## CuTa (No. 187)
MACE-MPA-0 (machine-learned potential) results
bulk modulus K: 135 GPa

## Ba2O6PbSn (No. 123)
MACE-MPA-0 (machine-learned potential) results
bulk modulus K: 113 GPa

## InP (R-3m)
GFN1-xTB (tight binding) results
bulk modulus K: 51 GPa
expt.: InP (cubic, F-43m): bulk modulus 71 GPa

## nickel (Ni)
PBE results
bulk modulus K: 195 GPa
expt.: bulk modulus 177 GPa (polycrystal, 293 K, soft)

## β-lithium antimonide, on the lattice of Li3Bi
LDA results
bulk modulus K: 27 GPa

## cubic CsMnF3 (Pm-3m)
r2SCAN results
bulk modulus K: 70 GPa

## ordered Hf2Al0.5Ga0.5 (No. 125)
PET-MAD-S 1.6 (machine-learned potential) results
bulk modulus K: 92 GPa

## Li9Pb4 (P63/mmc)
MACE-MPA-0 (machine-learned potential) results
bulk modulus K: 24 GPa